Within HSE12s, the (010) surface of Co2AgCu2Al5 (Cm) (6.0 Å film) is found to have a calculated energy gap of 0.00 eV. a (100)-oriented Cu2 Ge3 O8 surface (C2/m) (4.8-Å-thick slab) was studied in r2SCAN+D3(BJ) (remark: not the ground state), where its calculated energy gap equals 0.39 eV. A neutral Ti vacancy (site 3 of 3) in MgTi5 (P-6m2) (24-atom cell, Ti-rich) was studied in r2SCAN+rVV10 (remark: doubtful: it includes the strain energy of another functional's geometry), where its E_form equals 2.10 eV. Within DFT (r2SCAN), Pt replacing Pd in Au1 Pd1 Ti6 (Pm-3) (1 in every 4 substituted) is found to have a lattice constant a of 5.061 Å, a ⟨dNN⟩ (dopant site, 12-fold coordination) of 2.811 Å and a per-atom volume change ΔV/V0 of -0.139 %.